At the MS-PBEl level, a layered antiperovskite Na4OI2(100) slab (6.9 Å thick film) shows an ionization energy of 4.26 eV.
At the r²SCAN level, the (110) surface of SrFeO2Cl in C2/m (10.8 Å film) (remark: not the ground state) shows an ionization energy of 4.40 eV.
According to GGA-PBEsol, a CsMo3S3(0001) slab in P63/m, #176 (8.8 Å thick film) has an ionization energy of 4.19 eV.
At the sX-LDA level, the (100) surface of InGaAl3P5 in Imm2 (7.8 Å film) shows an ionization energy of 5.89 eV.
At the HISS+SOC level, Te substituting for S (next to 2 Hf and 1 Zr) in a sheet of HfZrS2Se2 (1 in 12) (remark: doubtful) shows an ionization energy of 6.51 eV.
According to r²SCAN, the (10-10) facet of indium(I) sulfide (In2S) in P31m, #157 (22.8 Å thick film) has an ionization energy of 3.61 eV.
At the r2SCAN+SOC level, a WSb2S(110) slab in C2/m, #12 (12.5 Å thick film) shows an ionization energy of 4.61 eV.
According to rMS-RPBEl, an Al2CS(110) slab in I-42d, #122 (5.3 Å thick film) has an ionization energy of 4.96 eV.
At the GGA-PBEsol level, the (11-20) surface of Sr2YSbO6 in R-3 (8.8 Å film) shows an ionization energy of 5.73 eV.
According to LDA, the (001) surface of SrOsO3 in C2/m (8.2 Å film) has an ionization energy of 4.05 eV.
According to HSE06, a ullmannite-type IrBiSe(001) slab (12.6 Å thick film) has an ionization energy of 4.93 eV.
According to rVV10, a 2D form of Sn3S4Se2 in R3, #146 (3L) (remark: doubtful) has an ionization energy of 6.15 eV.